{"formula": "bare, unpassivated (001) surface of the C54 polymorph of TiSi2", "case": "surface Ti atom (bonded to 8 Si, and to F of the adsorbate; level with the adsorbate-free surface's top heavy atom) beside intact adsorbed HF, coverage 0.64 per nm²", "xc": "RPBE ΔSCF on r2SCAN+rVV10 geometries", "remark": "its lab check passed, but had no case like this; the thin slab distorts; the surface is metastable, as it has a lower form", "core-level Ti 2p3/2 binding-energy shift (relative to the substrate's own line) [eV]": 0.60}
{"formula": "interstitial O at the asymmetric 48.9° grain boundary (1 -4 0)/(-10 -2 7) (Σ51) in bcc Mo", "case": "site ranked 76 of 121 from the most stable by a learned potential, 0.81 solute atoms per nm²", "xc": "RPBE", "remark": "not checked against measurements; the solute changed the boundary's structure", "segregation energy from its most stable site in bulk Mo (negative if bound) [eV]": -1.47}
{"formula": "gas-phase dissociation GaMe2(OtBu) → GaMe2 + OtBu", "xc": "B2GP-PLYP-D3(BJ)//ωB97X-D3(BJ)", "remark": "not checked against measurements", "bond dissociation energy at 0 K [eV]": 4.23}
{"formula": "pristine Ru(0001)", "case": "bis(cyclopentadienyl)ruthenium adsorbed on a full inhibitor layer of aniline (bound by aniline → C6H6N* + ½ H2; 1.9 per nm²), less one molecule per cell,, 1.57 nm² cell", "xc": "optB88-vdW//r2SCAN+rVV10", "remark": "not checked against measurements", "molecular adsorption energy (negative if bound) [eV]": -1.96}
{"formula": "β-Ga2O3", "sg": "C2/m", "case": "vacancy of Ga next to interstitial H, charge -1, spin 1/2, on the Ga site with 4 O at a mean 1.84 Å, about Cs symmetry, nucleus: O with 2 Ga at 1.98 Å, with the most spin", "xc": "HSE06 hybrid DFT", "isotropic ¹⁷O hyperfine coupling a [MHz]": -47.1, "axial ¹⁷O hyperfine coupling b (A∥ = a + 2b) [MHz]": -135, "quadrupole coupling eQVzz/h of ¹⁷O [MHz]": -14.7, "field-gradient asymmetry η": 0.31, "net spin on the atom (in its Voronoi cell) [electrons]": 0.932, "net s spin on the atom (in its PAW sphere) [electrons]": 0.013}
{"formula": "the gas-phase dissociative ionization e⁻ + RhCp(CO)(CNMe) → RhCp(CNMe)⁺ + CO + 2 e⁻", "case": "CNMe: methyl isocyanide", "xc": "ωB97M-V//ωB97X-D3(BJ)", "remark": "not checked against measurements; far from the other functionals", "thermochemical threshold energy at 0 K [eV]": 8.01}
{"formula": "gaseous CH2NCCH", "xc": "PBE0-D3(BJ)", "dipole moment [D]": 1.81, "HOMO energy [eV]": -7.21, "calculated HOMO-LUMO gap [eV]": 5.43, "zero-point energy [kJ/mol]": 129.6, "standard entropy at 298 K [J/(mol K)]": 273}
{"formula": "SiH2F2 adsorbed on Ru/Si-terminated CsCl-type RuSi(110)", "xc": "r2SCAN+rVV10//rev-vdW-DF2", "remark": "the same calculation in rev-vdW-DF2 missed its lab check on binding energies; some starts fell apart, so it may be short-lived", "harmonic free energy of adsorption at 10 Pa (200 °C) [eV]": -0.66, "harmonic free energy of adsorption at 10 Pa (300 °C) [eV]": -0.40, "harmonic free energy of adsorption at 10 Pa (400 °C) [eV]": -0.15}
{"formula": "the reaction NbCp(CO)4* → Nb(cyclo[CCHCHCHCH])(CO)4* + H* on Si-terminated NbSi2(10-12) precovered with 15.6 Nb per nm²", "case": "2.05 nm² cell", "xc": "rev-vdW-DF2", "remark": "the barrier may be too high, as the path starts above the reactants' lowest state", "C-H distance in the transition state (breaking bond) [Å]": 1.54, "magnitude of the transition state's imaginary frequency (rigid slab) [cm-1]": 1019, "net Bader charge on the adsorbate in the transition state [e]": -5.50, "zero-point correction to the forward barrier [eV]": -0.29}
{"formula": "the reaction Ti(CH3)* → Ti(CH2)* + H* on Al-terminated γ-TiAl(110)", "xc": "RPBE//rev-vdW-DF2", "remark": "may include the slab's own magnetism; the barrier may be too low, as DFT didn't follow the whole path", "activation barrier from the adsorbed reactant [eV]": 0.86}
{"formula": "the reaction CH2N* → HCN* + H* on N/Ti-terminated TiN(100)", "xc": "rev-vdW-DF2", "remark": "this method missed its lab check; the top lies below the separated reactants or products", "activation barrier from the adsorbed reactant [eV]": 0.90}
{"formula": "wurtzite AlN", "sg": "P63mc", "case": "P on Al's site, with the pure elements as reservoirs", "xc": "rev-vdW-DF2 with HSE06 band edges", "remark": "not checked against measurements", "formation energy with Fermi level in mid gap [eV]": 3.47, "most stable charge with Fermi level in mid gap [e]": 2}